DFT results

vitreous La2Si2O7, reaction Si-O + H2 → Si-H + H-O of one molecule with one Si-O bond, at a 1.61 Å scissile bond chosen as representative, where the attacked silicon has 4 O ligands and the leaving oxygen binds 1 Si and 2 La at 95° and 139° to the bond by PBE0-D3(BJ) on r2SCAN+rVV10 geometries (remark: barely checked against measurements; a learned potential made the glass; other bonds change too; probably about 0.2 eV too low, to judge by coupled cluster on molecules; the search is unsure in glasses with a metal; the attacked bond doesn't fully break) => energy of the transition state with respect to the separated reactants (free molecule and glass) 2.45 eV
vitreous WO3, reaction W-O + NH3 → W-NH2 + H-O of one molecule with one W-O bond, typical W–O bond (1.69 Å) whose attacked W has 6 O neighbours and whose leaving O has 1 W neighbours by r2SCAN on r2SCAN+rVV10 geometries (remark: barely checked against measurements; a learned potential made the glass; its cells are open ones, with large voids; probably about 0.2 eV too low, to judge by coupled cluster on molecules; the search is unsure in glasses with a metal; the attacked bond doesn't fully break) => energy of the transition state with respect to the separated reactants (free molecule and glass) 1.05 eV
hydroxylated anatase TiO2(001), with 4.7 terminal OH per nm², reaction O-H* + TiCp2Cl2 → O-Ti(C5H5)2Cl* + HCl (first ligand exchange), 1.28 nm² cell by rev-vdW-DF2//r2SCAN+rVV10 (remark: r2SCAN+rVV10 missed its lab check on barriers; a lower path may exist) => TS energy vs. separated reactants 0.31 eV, reverse activation barrier with an intermediate as starting state 1.25 eV
vitreous Ta3N5, reaction Ta-N + CH3OH → Ta-OCH3 + H-N of one molecule with one Ta-N bond, one site picked for a low TS, d(Ta–N) = 2.11 Å, CN(attacked Ta) = 6 N, CN(leaving N) = 4 Ta, ∠Ta–N–Ta = 95°, 119°, 148° to the bond by PBE0-D3(BJ) on r2SCAN+rVV10 geometries (remark: barely checked against measurements; a learned potential made the glass; other bonds change too; probably about 0.2 eV too low, to judge by coupled cluster on molecules; the search is unsure in glasses with a metal; the attacked bond doesn't fully break) => energy of the transition state with respect to the separated reactants (free molecule and glass) 0.90 eV, barrier to reaction from the molecule's energetically most favourable state beside the bond 0.64 eV
a-Si:H with 10 at.% H (H12Si108 model), reaction Si-H + H2S → Si-SH + H2 of one molecule with one Si-H bond, one bond of length 1.5 Å picked for a low product, attacked Si linked to 1 H and 3 Si, leaving H linked to 1 Si by r2SCAN+rVV10 (remark: barely checked against measurements; a learned potential made the glass; some cells of the glass have a lower form; probably about 0.2 eV too low, to judge by coupled cluster on molecules) => energy of the transition state with respect to the separated reactants (free molecule and glass) 1.48 eV
TiN(100) surface, no adsorbates or surface termination groups, reaction CoCp(CO)2 → Co(C5H5)(CO)* + CO* (dissociative adsorption), 1.16 nm² surface cell by r2SCAN+rVV10 (remark: this method missed its lab check on barriers) => TS energy vs. separated reactants -1.04 eV, reverse reaction barrier 0.03 eV
Si30B8O72 model of borosilicate glass with four B for every 15 Si, reaction B-O + HCl → B-Cl + H-O of one molecule with one B-O bond, one scissile bond (1.37 Å, chosen for a low TS), attacked B center bound to 3 O, leaving-group O to 1 B and 1 Si at 130° to the scissile bond by rev-vdW-DF2 on r2SCAN+rVV10 geometries (remark: barely checked against measurements; the glass is a bond-switching model; probably about 0.2 eV too low, to judge by coupled cluster on molecules; the attacked bond doesn't fully break) => energy of the transition state with respect to the separated reactants (free molecule and glass) 0.45 eV, barrier to reaction from the molecule's energetically most favourable state beside the bond 0.90 eV
densified amorphous SiO2, reaction Si-O + NH3 → Si-NH2 + H-O of one molecule with one Si-O bond, at one 1.63 Å bond picked for a low product, with the attacked Si bonded to 4 O, and the leaving O to 2 Si at an angle of 138° to the bond by r2SCAN+rVV10 (remark: barely checked against measurements; the glass is a bond-switching model; probably about 0.2 eV too low, to judge by coupled cluster on molecules) => energy of the transition state with respect to the separated reactants (free molecule and glass) 1.10 eV